Simulation summary

formula	space group	case	theory	result
Fe2Co3Pd3	P-4m2	-	BEEF-vdW	electronic density of states near the Fermi level (within about 0.4 eV) 0.805 states/eV per atom; spin polarization P close to the Fermi level -62.58 %; maximum site-projected spin moment 2.995 μB
Sc$_{6}$Ru$_{4}$Ir	Imm2	-	HSE	electronic density of states near the Fermi level (within about 0.4 eV) 0.436 states/eV per atom; formation energy referenced to the Immm phases of Sc$_{6}$Ir$_{5}$ and Sc$_{6}$Ru$_{5}$ 2.321 meV/atom
(0 0 1) AgGaOS surface	P2$_{1}$/c	thickness t = 8.7 Å	r²SCAN	conduction band minimum below the vacuum level 4.27 eV
Sn4SiGe5	Cm	In substituting for Sn (site 2 of 4), 1 in 12	SevenNet-l3i5 (machine-learned potential)	ΔE$_{sub}$ 0.14 eV
Ca$_{6}$InO$_{8}$	Fm$\bar{3}$m	neutral O vacancy defect (6-fold site), 30-atom supercell, elemental reference states	r²SCAN	energy of formation 2.91 eV
(11$\bar{2}$0) CoPtNi$_{3}$ surface	R3m	thickness t = 3.9 Å	HSEsol	vacuum work function 4.57 eV
MgRuAs	P-62m	(10-10) surface, 17.3 Å film	HSE12	calculated energy band gap 0.00 eV
Mo$_{5}$Ir$_{4}$Ni	P4/mmm	-	SevenNet-0 (machine-learned potential)	elastic constant C$_{44}$ 90.36 GPa; polycrystalline Poisson's ratio ν (Hill average) 0.416; speed of sound (longitudinal, polycrystalline) 4.943 km s⁻¹; polycrystalline transverse sound velocity 1.877 km s⁻¹; θ$_{D}$ from the mean sound velocity 258.0 K